Calculated properties

crystal & space group & system & theory & remark & result \\
\hline
Mg$_5$ZnO$_6$ & C2/m, monoclinic & - & r2SCAN & - & volume per atom 9.4 A^3/atom \\
AgZnInTe3 & I-42d & - & r²SCAN+rVV10 & - & shear modulus μ 17 GPa; E-modulus 45 GPa \\
1T-ZrS2 & P-3m1 & (0001) surface & r²SCAN+rVV10 & - & surface energy 0.16 J/m2 \\
In$_4$SeS$_5$ & Pmmn, orthorhombic & - & HSE06 & - & calculated E$_{gap}$ 1.27 eV \\
V$_3$MoO$_6$ & R3, rhombohedral & neutral missing molybdenum atom, Mo-rich growth conditions & r²SCAN+U & - & ΔE$_f$ 2.28 eV \\
β-sodium trioxovanadate(V) & - & - & r²SCAN+rVV10 & - & energy gain on self-trapping of an excess electron 0.55 eV; electron polaron level below the CBM 1.34 eV; energy level below the CBM of an electron self-trapped on V 1.34 eV \\
Sr$_3$AlAs$_3$ & Cmce, orthorhombic & - & HSE06 & - & calculated E$_g$ (direct) 1.60 eV; calculated band gap with SOC 1.53 eV \\
Ti$_5$Cr & Cmmm, orthorhombic & - & r2SCAN & - & E$_f$ 0.06 eV atom⁻¹ \\
ScTi$_3$C$_4$(100) slab & Pm$\bar{3}$m, cubic & - & r2SCAN & - & surface energy 1.68 J/m2 \\
CdBeSe2 & Pna21 & (320) surface & r2SCAN & - & surface energy 0.37 J/m2 \\
Sc$_3$IrO$_6$ & R$\bar{3}$, rhombohedral & - & HSE06 & - & calculated E$_{gap}$ 3.88 eV \\
Pd3SnP16F48 & R3m & - & r²SCAN+rVV10 & the magnetic order is undecided & maximum on-site magnetic moment 0.51 μB; magnetic polarization J 0.02 T \\
Li$_{60}$Ta$_{11}$VO$_{60}$ & C2/m, monoclinic & - & HSE06 & - & calculated E$_{gap}$ 3.46 eV \\
Nd$_3$CuGe$_2$(101) slab & Pnma, orthorhombic & - & r2SCAN & - & electron work function 2.76 eV \\
Sr$_3$GaGe$_3$(20$\bar{1}$) slab & C2/m, monoclinic & - & r2SCAN & on (20−1), with the saddle 0.56 eV below the gas & DFT-r2SCAN reaction barrier for H$_2$O dissociation starting from the free molecule and clean surface 0.00 eV \\
AgIn$_2$AsTe$_2$ & I$\bar{4}$m2, tetragonal & - & a search for surface states (r²SCAN+rVV10) & a narrow gap among heavy atoms, without spin-orbit coupling & calculated extent of unoccupied surface states into the band gap 0.00 eV; calculated band gap narrowing due to occupied surface states 0.00 eV; calculated energy range of the band gap covered by surface states 0.00 eV \\